Calculated properties

At the optB86b-vdW on r2SCAN geometries level, Al in solid solution in Mo in #229 (remark: the same calculation in r2SCAN missed its lab check on differences between solutes) shows an equilibrium E_a for diffusion via vacancies, from the ground-state site of 4.16 eV.

According to DFT (r2SCAN), Cu in solid solution in Ta in #229 (remark: this method missed its lab check on differences between solutes) has an equilibrium E_a for diffusion via vacancies, from the ground-state site of 3.93 eV.

According to DFT (r2SCAN), Al in solid solution in W in #223 (remark: this method missed its lab check on differences between solutes) has an equilibrium E_a for diffusion via vacancies, from the ground-state site of 6.57 eV.

At the PBEsol on r2SCAN geometries level, Hf in solid solution in Rh in #225 (remark: the same calculation in r2SCAN missed its lab check on differences between solutes) shows an equilibrium E_a for diffusion via vacancies, from the ground-state site of 4.01 eV.